compound  symmetry  case  method  remark  result
ferroelectric orthorhombic HfO2  -  C substitutional on O, charge +1, spin 1/2, on the O site with 4 Hf at a mean 2.18 Å, about C1 symmetry, nucleus: O with 3 Hf at 2.04 to 2.22 Å, 2.56 Å from the atom with the most spin  r2SCAN on HSE06 geometries  the electron may be partly the host's own; in a test radical the isotropic part was over 25% off the all-electron value  isotropic ¹⁷O hyperfine coupling a -23.3 MHz; axial ¹⁷O hyperfine coupling b (A∥ = a + 2b) -6.89 MHz
wurtzite ZnO  P63mc  Au on Zn's site, charge 0, spin 1/2, about Cs symmetry, nucleus: O with 4 Zn at 1.98 Å, 3.23 Å from the atom with the most spin  hybrid DFT (HSE06)  rough, as it's sensitive to the k-mesh  isotropic ¹⁷O hyperfine coupling a -5.75 MHz; axial ¹⁷O hyperfine coupling b (A∥ = a + 2b) -1.35 MHz
α-Al2O3  -  N in an interstitial position, charge +2, spin 1/2, about C1 symmetry, nucleus: O with 4 Al at 1.87 to 1.93 Å, 2.28 Å from the atom with the most spin  PBEsol on HSE06 geometries  a lower, rearranged state exists  isotropic ¹⁷O hyperfine coupling a -8.67 MHz; axial ¹⁷O hyperfine coupling b (A∥ = a + 2b) -7.67 MHz; net spin on the atom (in its Voronoi cell) 0.043 electrons
quartz (SiO2)  P3_221, no. 154  pair made of an Al substitutional on Si and an As substitutional on Si, charge +1, spin 1/2, about C1 symmetry, nucleus: O with 2 Si at 1.59 to 1.63 Å, 2.58 Å from the atom with the most spin  hybrid DFT (HSE06)  HSE06, which gave the structure, may spread the hole too far  isotropic ¹⁷O hyperfine coupling a -2.79 MHz; axial ¹⁷O hyperfine coupling b (A∥ = a + 2b) -13.8 MHz; quadrupole coupling eQVzz/h of ¹⁷O -5.14 MHz; field-gradient asymmetry η 0.63; net spin on the atom (in its Voronoi cell) 0.075 electrons; net s spin on the atom (in its PAW sphere) 0.001 electrons